{"formula": "Li2AgSiO4", "sg": "C2/c", "xc": "DFT-r2SCAN", "volume [Å³ per atom]": 11.1}
{"formula": "AgMnSbO4F2", "sg": "P-1", "xc": "r2SCAN+U+rVV10", "volume [Å³ per atom]": 11.8}
{"formula": "Ta3Cu", "sg": "Pm-3n", "xc": "DFT-r2SCAN", "volume [Å³ per atom]": 16.6}
{"formula": "MnFeB", "sg": "Fddd", "xc": "DFT-r2SCAN", "volume [Å³ per atom]": 9.5}